| crystal | symmetry | case | theory | remark | mean outward shift of the defect site's first shell of neighbours [Å] | largest shift of a host atom [Å] |
|---|---|---|---|---|---|---|
| CdPb6Te7 | I4/mmm | neutral V_Pb (site 3 of 3), 28-atom cell | DFT-PBEsol | - | -0.026 | 0.186 |
| Ba2AuGa3Al4 | P-4m2 | neutral Al-on-Ga antisite (5-fold site), 30-atom cell | DFT-r2SCAN | - | 0.034 | 0.038 |
| Ag2Ti3 | I4/mmm | neutral V_Ti (next to 8 Ti), 25-atom cell | DFT-r2SCAN | - | -0.249 | 0.259 |
| Ba2FeLaO6 | Fm-3m | neutral V_Ba, 30-atom cell | DFT-r2SCAN | not the ground state | 0.077 | 0.132 |